Simulation summary

Calculations on Cu4HfSc3 in R-3m with DFT (r2SCAN) yield a 3d orbital population per Sc atom (occupied states) of 1.9, an occupied Sc 3d band center relative to the Fermi level of -2.01 eV, a 5d orbital population per Hf atom (occupied states) of 3.3, an occupied Hf 5d band center relative to the Fermi level of -2.29 eV, a 3d orbital population per Cu atom (occupied states) of 9.7 and an occupied Cu 3d band center relative to the Fermi level of -3.49 eV.